- InSnTe₂ (space group P4/mmm, #123): SCAN (remark: doubtful: it includes the strain energy of another functional's geometry) energy of formation -0.25 eV/atom